Simulation summary

Task: estimate the DFT-r2SCAN result for MoAu3Zn2 (P4/mmm, #123).
Answer: electronic density of states near the Fermi level (within about 0.2 eV) 0.412 states/eV per atom, direction-averaged Drude plasma frequency 6.291 eV, ωp (basal plane) 7.019 eV, bare c-axis plasma frequency ωp,c 4.493 eV, product of resistivity and electron mean free path, averaged over directions 10.27 10⁻¹⁶ Ω m² and ρλ perpendicular to the c-axis 8.368 10⁻¹⁶ Ω m²

Task: estimate the DFT-PBEsol result for Si7C (P-4m2, #115) (biaxial ε∥ = -2.4%, (110) plane).
Answer: electronic density of states near the Fermi level (within about 0.2 eV) 0.066 states/eV per atom, elastic strain energy 12.47 meV/atom and half-trace of the in-plane stress tensor (compression negative) -4.891 GPa

Task: estimate the DFT (LDA) result for P (P2/m, #10) (+1% [010] uniaxial strain, lateral dimensions fixed).
Answer: electronic density of states near the Fermi level (within about 0.2 eV) 0.036 states/eV per atom

Task: estimate the DFT-PBEsol result for PtZnAg2 (P4mm).
Answer: electronic density of states near the Fermi level (within about 0.2 eV) 0.259 states/eV per atom, Fermi-surface average of vF 10.42 10⁵ m/s, isotropic shear modulus μ (Hill approximation) 46.80 GPa, E_Hill 126.9 GPa, elastic modulus C11 224.7 GPa and elastic modulus C12 88.55 GPa

Q: What does DFT-HSE06 give for SrMg3Cu2 (P6/mmm, #191) (in the SrMg3Ag2 lattice)?
A: The electronic density of states near the Fermi level (within about 0.2 eV) is 0.442 states/eV per atom.

Q: What does r2SCAN-L give for Mg3Pt2Au (P4/mmm, #123) (biaxial ε∥ = +0.75%, (110) plane)?
A: The electronic density of states near the Fermi level (within about 0.2 eV) is 0.257 states/eV per atom, the elastic strain energy is 0.906 meV/atom and the half-trace of the in-plane stress tensor (compression negative) is 1.223 GPa.

Task: estimate the SCAN result for ScCuSi (P-62m, #189) (in the ScRuSi lattice).
Answer: electronic density of states near the Fermi level (within about 0.2 eV) 0.589 states/eV per atom

Task: estimate the LAK result for TiZr2N (Immm).
Answer: electronic density of states near the Fermi level (within about 0.2 eV) 0.550 states/eV per atom and Fermi-surface average of vF 3.400 10⁵ m/s

Q: What does r2SCAN+rVV10 give for TiMoSi2 (Pmm2, #25)?
A: The electronic density of states near the Fermi level (within about 0.2 eV) is 0.423 states/eV per atom, the Fermi-surface average of vF is 5.662 10⁵ m/s, the direction-averaged Drude plasma frequency is 5.501 eV and the product of resistivity and electron mean free path, averaged over directions is 10.95 10⁻¹⁶ Ω m².

Task: estimate the DFT-r2SCAN result for BaLaO (P4/nmm, #129).
Answer: electronic density of states near the Fermi level (within about 0.2 eV) 1.164 states/eV per atom

Task: estimate the HSE03 result for TaCu2Al (P4mm, #99).
Answer: electronic density of states near the Fermi level (within about 0.2 eV) 0.341 states/eV per atom and Fermi-surface average of vF 6.574 10⁵ m/s

Task: estimate the DFT-PBEsol result for Ni2Ag5 (C2/m, #12).
Answer: electronic density of states near the Fermi level (within about 0.2 eV) 0.595 states/eV per atom, isotropic shear modulus μ (Hill approximation) 39.15 GPa, E_Hill 107.4 GPa, Hill-averaged Poisson ratio 0.371, polycrystalline longitudinal elastic wave velocity vl 4.269 km/s and polycrystalline shear wave velocity 1.931 km/s

Q: What does DFT-HSE06 give for Ga4N3As (P3m1, #156)?
A: The electronic density of states near the Fermi level (within about 0.2 eV) is 0.052 states/eV per atom.

Q: What does LDA (VWN) give for RuCuGa2 (P4/mmm) (on the lattice of RuIrGa2)?
A: The electronic density of states near the Fermi level (within about 0.2 eV) is 0.502 states/eV per atom.

Task: estimate the DFT-r2SCAN result for Cu2ZnSnSeTe3 (Cm, #8) (biaxial ε∥ = +3%, (001) plane).
Answer: electronic density of states near the Fermi level (within about 0.2 eV) 0.060 states/eV per atom, elastic strain energy 9.466 meV/atom and half-trace of the in-plane stress tensor (compression negative) 1.793 GPa

Task: estimate the DFT-r2SCAN result for RuNi2Cu (P-6m2, #187).
Answer: electronic density of states near the Fermi level (within about 0.2 eV) 0.974 states/eV per atom and Fermi-surface average of vF 3.492 10⁵ m/s

Q: What does DFT-HSE06 give for TiNbMoZn (P4mm, #99) (-3% strain applied along the [001] axis)?
A: The electronic density of states near the Fermi level (within about 0.2 eV) is 0.605 states/eV per atom, the Fermi-surface average of vF is 3.663 10⁵ m/s, the elastic strain energy is 7.693 meV/atom and the uniaxial stress (tension positive) is -5.556 GPa.

Task: estimate the r2SCAN+rVV10 result for La2NiZn (Amm2, #38).
Answer: electronic density of states near the Fermi level (within about 0.2 eV) 0.900 states/eV per atom and Fermi-surface average of vF 2.508 10⁵ m/s

Q: What does optPBE-vdW give for HgAuBi2As2 (Pm, #6) (remark: doubtful: this method may have relaxed the cell to another structure than the given one)?
A: The electronic density of states near the Fermi level (within about 0.2 eV) is 0.346 states/eV per atom.

Q: What does r2SCAN+SOC give for PdPt2Bi2 (R-3m, #166)?
A: The electronic density of states near the Fermi level (within about 0.2 eV) is 0.445 states/eV per atom.

Q: What does optPBE-vdW give for PrAuSi (P6_3mc, #186)?
A: The electronic density of states near the Fermi level (within about 0.2 eV) is 1.727 states/eV per atom, the spin polarization near EF is 91.85 % and the maximum local spin moment is 2.014 Bohr magnetons.

Task: estimate the LAK result for TiNiCuIn (F-43m, #216).
Answer: electronic density of states near the Fermi level (within about 0.2 eV) 0.491 states/eV per atom and Fermi-surface average of vF 3.275 10⁵ m/s

Q: What does DFT-PBEsol give for Hf2Sn (I4/mmm)?
A: The electronic density of states near the Fermi level (within about 0.2 eV) is 0.507 states/eV per atom, the Fermi-surface average of vF is 3.365 10⁵ m/s, the isotropic shear modulus μ (Hill approximation) is 48.55 GPa, the E_Hill is 128.5 GPa, the elastic modulus C11 is 152.2 GPa and the elastic modulus C12 is 131.6 GPa.

Q: What does r2SCAN+rVV10 give for ScNbRu4 (F-43m, #216)?
A: The electronic density of states near the Fermi level (within about 0.2 eV) is 1.068 states/eV per atom.